compound  symmetry  case  functional  unrelaxed formation energy [eV]  change of net moment [μB]
Bi3Sr5  No. 193  neutral missing Bi atom (VBi), Bi-rich conditions  r²SCAN+rVV10  3.78  0.6